Calculated properties

At the r²SCAN+rVV10 level, one HF molecule in densified non-crystalline SiO2 (at one cell's lowest site, centred 2.58 Å from the nearest atom of the undisturbed glass, closest contact H to O 1.66 Å, at rest) (remark: the glass is a bond-switching model) shows an ω_harm of the guest (highest mode, fixed host) of 3500 cm⁻¹, a 2nd highest harmonic frequency of the guest (host atoms fixed) of 810 cm⁻¹, a guest harm. vib. freq. (3rd highest, glass fixed) of 640 cm⁻¹, a 4th highest harmonic vibrational wavenumber of the guest in the rigid glass of 200 cm⁻¹, a 5th highest harmonic vibrational wavenumber of the guest in the rigid glass of 100 cm⁻¹ and a 6th highest harmonic vibrational wavenumber of the guest in the rigid glass of 90 cm⁻¹.